DFT results

MgYPdCu (F-43m) by r²SCAN -> formation energy -0.49 eV per atom
KCdI2Br (P4/mmm) by PET-MAD-S 1.6 (machine-learned potential) -> volume 38.4 Å³ per atom